Calculated properties

r²SCAN predicts that Y₅Ge₃C (P6₃/mcm, no. 193) has a DOS near E_F (about ±0.4 eV) of 0.485 states/eV per atom.

HSE06+D3 predicts that a freestanding sheet of Tl₂O₂ClBr (Pmm2, no. 25) (1L nanosheet) has an average nearest-neighbor distance ⟨d_NN⟩ of 2.351 Å, a geometric thickness (center to center of the outermost atoms) of 5.951 Å, a unit-cell edge length a of 3.718 Å and a lattice parameter b of 4.148 Å.